orthorhombic CoCuSi2 (Pmc21) / MACE-MPA-0 (machine-learned potential) (remark: doubtful: it relaxed to a cell whose proportions differ from the given one's by over 8%) / compression modulus: 141 GPa
Pt3Pd2 (R-3m) / EAM (force field) / compression modulus: 270 GPa
trigonal PbSn2SSe2 (P-3m1) / PET-OMat-S (machine-learned potential) / compression modulus: 49 GPa
monoclinic ZnCd3S3Se (Cm) / Stillinger-Weber (force field) / compression modulus: 64 GPa
tetragonal MoGeSi (I4mm) / DFT (PBEsol) / compression modulus: 198 GPa
MgIn6HfO12 (C2) / MACE-MPA-0+D3(BJ) (machine-learned potential) / compression modulus: 96 GPa
monoclinic Cd2Zn8TeS5Se4 (Pm) / PET-OMat-S (machine-learned potential) / compression modulus: 56 GPa
orthorhombic MgSn3O4 (Pmm2) / MACE-MPA-0+D3(BJ) (machine-learned potential) / compression modulus: 47 GPa
cubic Cd4TeSe3 (P-43m) / revPBE+D3(BJ) / compression modulus: 49 GPa
HgSnCO (R3m) / SevenNet-0 (machine-learned potential) / compression modulus: 109 GPa
Pd (palladium) / DFT (PBEsol) / compression modulus: 205 GPa [experiment: bulk modulus 195 GPa]
trigonal GaAlAsSb (P3m1) / MACE-MPA-0 (machine-learned potential) / compression modulus: 58 GPa
WAlN2 (P3m1) / SevenNet-0 (machine-learned potential) / compression modulus: 181 GPa
tetragonal HfTiCu2Ge2 (I4mm) / PET-OMat-S (machine-learned potential) / compression modulus: 132 GPa
orthorhombic Be6P2BiAs (Fmm2) / SevenNet-0 (machine-learned potential) / compression modulus: 82 GPa
monoclinic LuTaO4 (lutetium tantalate) (C2/m) / SevenNet-0 (machine-learned potential) / compression modulus: 151 GPa
monoclinic CaPbHfTiO6 (Pm) / SevenNet-0+D3(BJ) (machine-learned potential) / compression modulus: 113 GPa
Fe3CoPtNi (P3m1) / PET-OMat-S (machine-learned potential) / compression modulus: 175 GPa
monoclinic CaY2TeSe3 (Pm) / DFT (PBEsol) / compression modulus: 42 GPa
W2Mo2S2Te5Se (Pm) / PET-OMAD-S+D3(BJ) (machine-learned potential) / compression modulus: 68 GPa
monoclinic Ge4S3Se5 (C2) / PET-OMat-S (machine-learned potential) / compression modulus: 17 GPa
rhombohedral Ti3Nb3Bi2 (R32) / DFT (PBEsol) / compression modulus: 143 GPa
orthorhombic In3PAs2 (Imm2) / GFN1-xTB (tight binding) / compression modulus: 58 GPa
orthorhombic HfNiSi2 (Pmn21) / SevenNet-l3i5 (machine-learned potential) / compression modulus: 151 GPa